With HSE06 on r2SCAN+rVV10 geometries, we obtain for a vacant O site at the 180° domain wall lying in the (100) plane of the polar o-phase (Pca2₁) of Hf0.5Zr0.5O2 (no sign change of the tetragonal order parameter at the wall, polar sheets in register, layer-by-layer cation order along c, charge 0 defect at (x, y, z) = (0.25, 0.25, 0.25) of the nonpolar parent cell, 4-fold O site, one every 51 Å² of wall, O remains in its metal tetrahedron during wall migration) (remark: not checked against measurements; the fixed cell favours places midway through a step; depends on the cell's width) a migration barrier for the domain-wall step through the defect, easier direction of 0.259 eV, an activation energy of the single wall step that crosses the defect, taken in the harder direction of 0.290 eV, an overall activation energy for the domain wall to cross the defect, easier direction of 0.348 eV and a maximum cumulative energy rise as the domain wall passes the defect, harder direction of 0.389 eV.